Within r²SCAN on HSE06 geometries, the B_Si–S_C center in 4H-CSi (4H polytype, charge 0, spin 1/2, on the hexagonal site of C and the hexagonal site of Si, about Cs symmetry, nucleus: C with 4 Si at 1.84 to 1.89 Å, 1.84 Å from the atom with the most spin) (remark: the cell is far too small for this state; sensitive to the k-mesh; rough, as it's sensitive to the k-mesh; in a test radical the isotropic part was over 25% off the all-electron value) is found to have an A_iso(¹³C) of 39.7 MHz and a dipolar ¹³C hyperfine coupling constant T (A∥ = a_iso + 2T) of -0.59 MHz.
In on C's site in C in Fd-3m (charge 0, spin 1/2, about C3v symmetry, nucleus: C with 4 C at 1.52 to 1.55 Å, 5.41 Å from the atom with the most spin, mean of 3 alike) was studied in DD-PBE0 on HSE06 geometries, where its A_iso(¹³C) equals 5.22 MHz, its dipolar ¹³C hyperfine coupling constant T (A∥ = a_iso + 2T) equals 1.27 MHz and its net unpaired spin inside the atomic Voronoi polyhedron equals 0.008 electrons.